First-principles data

At the LAK level, SnC7 [P-43m] (on the lattice of GeC7) shows an electron effective mass of 0.43 m₀. According to DFT (PBE), Ge3Si3N8 [C2] (+2.4% biaxial strain in the (010) plane) has an electron effective mass of 0.32 m₀. According to DFT (PBE), an atomically thin sheet of W2Se3Te (+2.25% uniaxial strain in its plane, at right angles to a shortest lattice vector) (remark: doubtful: the k-points may have missed a band edge, or a crossing of bands) has an electron effective mass of 0.35 m₀. According to rSCAN, Ti2Si3C5 [R3m] (+1.2% biaxial strain in the (0001) plane) (remark: doubtful) has an electron effective mass of 0.76 m₀. According to DFT (PBE), In2GaAl3P6 [Cm] (remark: doubtful) has an electron effective mass of 0.35 m₀. At the r2SCAN meta-GGA level, CaPbSn2O6 [P4/mmm] shows an electron effective mass of 0.27 m₀. At the r2SCAN+D3(BJ) level, GeSiO4 [C2] (at 6 GPa) shows an electron effective mass of 0.53 m₀. At the r2SCAN+D4 level, RbLiFBr [R3m] shows an electron effective mass of 0.47 m₀. According to DFT-LDA, alpha-LiH2N [I-4] (+1.5% shear strain between [001] and [110]) has an electron effective mass of 0.54 m₀. According to r2SCAN+D3(BJ), InGa3Se4 [P3m1] has an electron effective mass of 0.12 m₀. According to SCC-DFTB (tight binding), diamond (C) (at 4 GPa) has an electron effective mass of 0.37 m₀. Measurements on C (diamond, Fd-3m) at ambient pressure find an electron mass of 0.386 m_e (single crystal, conductivity, time-resolved cyclotron resonance). According to DFT (PBEsol), ZnS [P63mc] (+1.6% biaxial strain in the (0001) plane) has an electron effective mass of 0.16 m₀. Experimentally, unstrained ZnS (phase not stated) has an electron mass of 0.28 m_e (300 K). According to DFT (PBEsol), MgZnSe2 [Cm] has an electron effective mass of 0.14 m₀. According to GLLB-SC, AsSbSe2Te [R3m] (remark: doubtful: the k-points may have missed a band edge, or a crossing of bands) has an electron effective mass of 0.20 m₀. According to DFT (PBE), Li2Co3TaO8 [R-3m] has an electron effective mass of 1.07 m₀. According to WC, Cd2Zn2S3Se [P3m1] has an electron effective mass of 0.11 m₀.